First-principles data

| crystal | space group | case | method | remark | E_form [eV] |
|---|---|---|---|---|---|
| Al8PAs5Sb2 | Pm | neutral Al interstitial, 48-atom cell, from the pure elements | HSE06 hybrid DFT | doubtful: it includes the strain energy of another functional's geometry | 3.3 |
| tetragonal MgLaCoAl2 | P4/mmm | neutral antisite aluminum on the lanthanum sublattice, 30-atom cell, from the pure elements | PET-MAD-S 1.6 (machine-learned potential) | - | 2.0 |
| trigonal Zr2Ti3NbN6 | P3m1 | neutral antisite niobium on the zirconium sublattice (site 2 of 2), 48-atom cell, from the pure elements | HSE06 hybrid DFT | doubtful: it includes the strain energy of another functional's geometry | 1.2 |
| rhombohedral La8SnSb3Te4 | R-3m | neutral lanthanum vacancy (next to 3 Sb and 3 Te), 32-atom cell, from the pure elements | r²SCAN+D3(BJ)-ATM | - | 3.3 |
| trigonal RuCoCu2Al6 | P3m1 | neutral antisite aluminum on the ruthenium sublattice, 40-atom cell, from the pure elements | SCAN+rVV10 | doubtful: it includes the strain energy of another functional's geometry | 1.8 |
| cubic Mo3Co2N | P4_132 | neutral nitrogen vacancy, 24-atom cell, from the pure elements | PET-OMat-S (machine-learned potential) | - | 1.7 |
| MgZn6O7 | Imm2 | neutral Zn vacancy (site 2 of 3), 28-atom cell, from the pure elements | r2SCAN meta-GGA | - | 6.1 |
| rhombohedral Li2CaAg2As2 | R-3m | neutral antisite arsenic on the silver sublattice, 28-atom cell, from the pure elements | HSE06 hybrid DFT | doubtful: it includes the strain energy of another functional's geometry | 1.2 |
| Ta4Ni3 | Cmmm | neutral Ta vacancy (14-fold site), 28-atom cell, Ni-rich | HSE06 hybrid DFT | doubtful: it includes the strain energy of another functional's geometry | 1.9 |
| monoclinic Ag5Al3 | Cm | neutral silver vacancy (site 1 of 4), 32-atom cell, Ag-rich | HSE06 hybrid DFT | doubtful: it includes the strain energy of another functional's geometry | 0.6 |
| orthorhombic W3MoS2Te6 | Pmm2 | neutral antisite sulfur on the tungsten sublattice (site 2 of 3), 48-atom cell, from the pure elements | optB88-vdW | doubtful: it includes the strain energy of another functional's geometry | 3.5 |
| orthorhombic Ca3MgO4 | Pmmm | neutral native magnesium interstitial, 32-atom cell, from the pure elements | HSE06 hybrid DFT | doubtful: it includes the strain energy of another functional's geometry | 5.3 |